Computed values

Calculations on ThGe2 (I41/amd) (-2.25% biaxial strain in the (001) plane) with DFT (PBEsol) yield a mean density of states in a window of roughly ±0.2 eV centred on E_F of 0.469 states/eV per atom, a total energy per atom referenced to zero strain of 9.681 meV atom⁻¹ and a mean in-plane stress (negative in compression) of -3.366 GPa.
With PBE+D3(BJ), we obtain for B4SbP3 (P-43m, #215) (+3% isotropic strain within the (110) plane) a conduction-band effective mass of 0.32 m_e.
With DFT (PBEsol), we obtain for Co2IrSi6 (Immm, #71) (remark: doubtful: it includes the strain energy of another functional's geometry) a ΔE_f of -0.56 eV per atom.
With DFT-LDA, we obtain for a sheet of BiOI (+1% uniaxial strain along the shortest lattice vector) a calculated E_gap of 1.47 eV.
Calculations on AuRb (Pm-3m, #221) with LAK yield a calculated direct band gap of 2.292 eV.
Calculations on Sb2Te3 (C2/c, #15) with r2SCAN+D3(BJ) yield a theoretical density of 6.649 g/cm3, an average nearest-neighbour interatomic distance of 2.930 Å, a cell parameter a of 10.06 Å, a unit-cell parameter b of 8.465 Å, a c of 7.585 Å and a conventional unit cell angle β of 104.3 °. Measurements on Sb2Te3 (R-3m) find a density of 6.5 g/cm³ (300 K).
Calculations on Sn2Cu5Ag (Pm, #6) with PET-MAD-S 1.6 (machine-learned potential) (remark: without LO-TO splitting) yield a highest-frequency Γ mode without LO–TO splitting of 201 cm^-1.
Calculations on Fe2N3 (P-3m1, #164) with DFT (PBEsol) yield a second-order elastic constant C13 of 134.0 GPa, a second-order elastic constant C33 of 655.6 GPa, a second-order elastic constant C44 of 114.3 GPa, a largest single-site spin moment (m_max) of 2.000 Bohr magnetons, a ν_VRH of 0.262 and a polycrystalline P-wave velocity of 8.203 km/s.